Within DFT (r2SCAN), an In atom (with a share of the trapped electrons; neighbours O at 2.12 and 2.19 Å; nearest metal In at 3.39 Å; 3.6 Å from the defect) at interstitial H (charge -1; as a hydroxyl; nearest metals Zn at 2.5 Å, In at 2.7 Å, In at 2.7 Å, Ga at 2.9 Å and Ga at 3.6 Å) in low-density amorphous InGaZnO<sub>4</sub> (4.75 g/cm³) (remark: such values missed their lab check, which had only other elements; a learned potential made the glass; it may ionize in a larger cell; metals trap two of the electrons, and in HSE06 such forms are almost never as stable as charge +1) is found to have an indium-115 quadrupolar coupling C_Q of 438 MHz and a quadrupole asymmetry parameter η of 0.65.